We ran PET-OMat-S (machine-learned potential) on HfZrCrN$_{3}$ (hafnium zirconium chromium nitride) (space group I4mm, tetragonal) and found that its elastic stiffness c44 is 99.29 GPa, its Poisson's ratio (Hill) is 0.266, its isotropic aggregate V$_{P}$ is 6.671 km/s, its polycrystalline shear wave velocity is 3.764 km/s and its Debye temperature from elastic wave velocities is 558.5 K.

When the (110) facet of CsKTe$_{3}$ (cesium potassium telluride) (space group Cmc2$_{1}$, orthorhombic) (film thickness 20.8 Å) is calculated with DFT (PBE), the calculated E$_{g}$ (direct) is 0.578 eV.

When a neutral Si-on-C antisite in SiC (space group I-4m2) (under -1.2% of biaxial strain in the (001) plane, 32-atom cell) is calculated with DFT (PBE), the average outward movement of the atoms coordinating the defect site is 0.257 Å and the largest displacement of a host atom is 0.257 Å.

We ran DFT (PBEsol) on the (11-20) surface of K4SeTe (space group R-3m) (11.1 Å film) and found that its surface energy per unit area is 0.23 J m⁻².

When W substituting for V in CoVTe4 (space group P-6m2) (1 in 4) is calculated with DFT-LDA (remark: doubtful: it includes the strain energy of another functional's geometry), the energy of substitution is 0.98 eV.

When the (110) facet of B2 AuMg (space group Pm$\bar{3}$m, cubic) (film thickness 11.5 Å) is calculated with DFT (PBEsol), the work function φ is 4.18 eV.

We ran DFT (r2SCAN) on the (10$\bar{1}$0) facet of hcp Ru (film thickness 11.6 Å) and found that its work function φ is 4.80 eV. Measurements on the (10-10) surface of Ru (P63/mmc) find a work function of 4.6 eV (single crystal, (10-10) face, recommended from several methods).

When the (110) facet of D03-ordered AlFe$_{3}$ (film thickness 6.1 Å) is calculated with DFT (PBE), the work function φ is 4.69 eV.

We ran DFT (PBEsol) on the (001) facet of moganite (O$_{2}$Si) (space group C2/c, monoclinic) (film thickness 13.7 Å) and found that its surface energy per unit area is 2.20 J m⁻². In the lab, O2Si (phase not stated) shows a mean surface energy of 0.287 J/m².

When a 2D slab of In$_{8}$S$_{3}$Se$_{5}$ (space group Cm, monoclinic) (1-layer) is calculated with PBE+D3(BJ), the calculated E$_{g}$ (direct) is 1.812 eV.

When Hf$_{3}$NbS$_{8}$ (hafnium niobium sulfide) (space group P2/m, monoclinic) is calculated with r2SCAN+rVV10, the electronic DOS in a window of about ±0.4 eV centered on the Fermi energy is 0.229 states/eV per atom.

When the (110) surface of ScInN2 (space group P4/mmm) (9.2 Å film) is calculated with DFT (PBE), the work function φ is 3.75 eV.

We ran DFT (PBE) on the (11$\bar{2}$0) facet of Be$_{3}$S$_{2}$Te$_{2}$Zn (space group R3m, rhombohedral) (film thickness 3.8 Å) and found that its ionization potential (IP) is 5.98 eV.

We ran WC on the (10$\bar{1}$0) facet of ZrTa$_{2}$C$_{3}$ (zirconium tantalum carbide) (space group P$\bar{3}$m1, trigonal) (film thickness 5.6 Å) (remark: doubtful: it includes the strain energy of another functional's geometry) and found that its surface energy per unit area is 4.01 J m⁻².

We ran DFT-LDA on BaSnS$_{2}$ (barium tin sulfide) (space group P2$_{1}$/c, monoclinic) and found that its formation energy per atom is -1.54 eV per atom.

We ran HSE06@PBE on the (110) surface of rock-salt BaSe (space group Fm-3m) (13.9 Å film) and found that its calculated energy gap is 2.54 eV. Experiment gives bulk BaSe (Fm-3m) a band gap of 3.7 eV.

When Ge substituting for B (site 2 of 4) in InAlB4N6 (space group Cm) (1 in 12) is calculated with DFT (PBEsol) (remark: doubtful), the cell spin magnetic moment is 0.925 Bohr magnetons.

We ran DFT (PBEsol) on the (100) facet of NbAs (niobium arsenide) (space group I4$_{1}$md, tetragonal) (film thickness 3.4 Å) and found that its surface energy per unit area is 2.01 J m⁻².

When WTiO4 (space group Cm) is calculated with DFT (r2SCAN), the formation energy per atom is -2.57 eV per atom.

When YTiGe (space group P4/nmm) is calculated with DFT (PBEsol), the electronic DOS in a window of about ±0.4 eV centered on the Fermi energy is 1.049 states/eV per atom.

We ran DFT (PBEsol) on a sheet of Sb4Te5Se (remark: doubtful) and found that its ionization potential (IP) is 4.97 eV.

When the (11$\bar{2}$0) facet of BeZn$_{2}$S$_{3}$ (beryllium zinc sulfide) (space group P3m1, trigonal) (film thickness 3.7 Å) is calculated with DFT-LDA, the electron affinity χ is 3.32 eV.

When As$_{3}$Ga$_{5}$P$_{2}$ (space group R3m, rhombohedral) is calculated with MACE-MPA-0 (machine-learned potential), the volume per atom is 22.5 Å^3/atom.

We ran rev-vdW-DF2 on a neutral Al-site vacancy (next to 6 Al and 6 Co) in Co$_{2}$Al$_{5}$ intermetallic (space group P6$_{3}$/mmc, hexagonal) (28-atom host supercell) and found that its electronic DOS in a window of about ±0.4 eV centered on the Fermi energy is 0.430 states/eV per atom.